DFT results

Crystal	Space group	System	Functional	Result
orthorhombic S4 Sn1 Ti1	#74	-	MACE-MPA-0 (machine-learned potential)	shear modulus (VRH average) 23.88 GPa; Hill-averaged Young's modulus 61.06 GPa
tetragonal Au2 Cd1 O4 Sn1	#99	-	rVV10	volume per atom 16 Å³/atom
cristobalite-like BPO4	-	-	GW (G₀W₀@LDA)	calculated E_g (direct) 10.53 eV
monoclinic Cs5 Fe2 K1 O5	#8	-	PBE+U	volume per atom 26 Å³/atom
tetragonal Ba2 Bi1 Nb1 O6	#123	-	MACE-MPA-0 (machine-learned potential)	elastic constant C44 30.86 GPa; VRH Poisson's ratio 0.297; polycrystalline longitudinal sound velocity 5.020 km/s; polycrystalline transverse sound velocity 2.697 km/s; Debye temperature (elastic) 353.0 K
tetragonal Al5 As4 Sb1	#119	biaxial ε_∥ = +0.5%, (001) plane	HSEsol	calculated E_g (direct) 1.839 eV
K2InBiI6	Fm-3m	-	DFT (r2SCAN)	calculated bandgap 0.2 eV
VSn2S3Se3	P3m1	-1.2% uniaxial strain along [1-100]	PBE+D3(BJ)	mean ε_trans 0.391 %
orthorhombic Nb1 O4 V1	#51	under uniaxial strain of +3% in the [010] direction	DFT (PBE)	a-axis length 6.224 Å; unit-cell parameter b 4.091 Å; lattice constant c 8.511 Å; ρ 3.185 g cm⁻³; average nearest-neighbour interatomic distance 1.875 Å; d_min(V–first shell) 1.786 Å
monoclinic Lu1 O8 Sc1 Ta2	#3	biaxial ε_∥ = -1.5%, (001) plane	DFT (PBE)	volume per atom 12 Å³/atom
Cd4GeSiO8	I-4	-	DFT (PBE)	volume per atom 15 Å³/atom
tetragonal As1 Nb1	#109	biaxial ε_∥ = +2.4%, (001) plane	DFT (PBEsol)	energy difference ΔE with respect to the unstrained lattice 19.73 meV per atom; average in-plane normal stress (+ tensile, − compressive) 7.632 GPa
hexagonal Hf1 Mo3 S8	#187	-	PBE+D3(BJ)	DOS within ~0.4 eV of E_F 0.105 states/eV per atom
rhombohedral Cr1 Fe1 Lu1 O4	#160	+3.6% uniaxial deformation along [0001], cell otherwise fixed	CHGNet 0.3.0 (machine-learned potential)	energy difference ΔE with respect to the unstrained lattice 8.765 meV per atom; uniaxial stress (tension positive) 6.031 GPa
hexagonal Ge1 Si1	#187	biaxial ε_∥ = +1.6%, (10-10) plane	DFT-LDA	volume per atom 21 Å³/atom
InGa2AlP4	Amm2	-3% biaxial strain in the (100) plane	DFT (PBEsol)	volume per atom 21 Å³/atom